* Ti₂Ni₃Te₃O₁₆ [Cm, no. 8]: r²SCAN+U avg. Bader vol. (Ni) 9.1 Å³, avg. Bader vol. (Ti) 7.6 Å³, avg. Bader vol. (Te) 8.9 Å³, avg. Bader vol. (O) 13.8 Å³
* Ti₅HfC₅ [C2/m, no. 12]: DFT-r2SCAN (ρλ)_max (worst transport axis) 27.0 ×10⁻¹⁶ Ω m²